We ran sX-LDA on TiMoHfC3 in P3m1 and found that its calculated energy band gap is 0.00 eV.
We ran hybrid DFT (HSE06) on Rb2Au2SeS in Amm2 and found that its calculated energy band gap is 2.79 eV.
We ran hybrid DFT (HSE06) on RuAl7 in P2/m and found that its calculated energy band gap is 0.00 eV.
We ran hybrid DFT (HSE06) on PbPtO4 in I41md (using the SnPtO4 cell parameters) and found that its calculated energy band gap is 2.42 eV.
When Sn3Ge2S10 in P-3m1 is calculated with hybrid DFT (HSE06), the calculated energy band gap is 1.21 eV.
We ran optPBE-vdW on Ta8Hg in I4/mmm and found that its calculated energy band gap is 0.00 eV.
We ran HSE12 on InAl4As4Sb in Imm2 and found that its calculated energy band gap is 1.89 eV.
When Si2S3Se in P1 is calculated with DSH, the calculated energy band gap is 4.41 eV.